Computed values

Hf₀.₅Zr₀.₅O₂, tetragonal, S.G. P42/nmc, 6.25% of cation sites occupied by Ce, coherent with the (001) plane of the polar phase at -1% biaxial strain, in its own most stable orientation, one SQS supercell (Hf₁₅Zr₁₅Ce₂O₆₄)
functional: LDA
remark: the same calculation in r2SCAN+rVV10 missed its lab check
energy relative to the polar Pca21 film: 23.0 meV per formula unit